Compound & Symmetry & Theory & Remark & Result \\
\hline
C₂₈H₃₂CdN₂O₄P₂S₄ & P-1 & r²SCAN+rVV10 & - & 2p orbital population per N atom (occupied states) 3.4; DOS-weighted average of E − E_VBM over occupied N 2p states -4.61 eV; 1s orbital population per H atom (occupied states) 0.7; DOS-weighted average of E − E_VBM over occupied H 1s states -5.98 eV; 4d orbital population per Cd atom (occupied states) 10; DOS-weighted average of E − E_VBM over occupied Cd 4d states -7.19 eV \\
ScTi3Ni4 & R-3m & r2SCAN & - & ε2^inter(0.5 eV) 85; ε2^inter(0.75 eV) 55; ε2^inter(1 eV) 41; ε2^inter(1.25 eV) 28; ε2^inter(1.5 eV) 20; ε2^inter(2 eV) 13 \\
Y5Ag & C2/m & r2SCAN & metallic, and in good metals electrons carry most of the heat & Pugh's ratio B/G 1.61; compressional wave velocity 3.96 km s⁻¹; transverse sound velocity 2.31 km s⁻¹; Debye-averaged speed of sound 2.56 km s⁻¹; θ_Debye 245 K; lower limit of lattice thermal conductivity 0.49 W/mK \\
HfTiMn4 & R3m & r2SCAN & - & magnetic moment per atom 0.67 μB per atom \\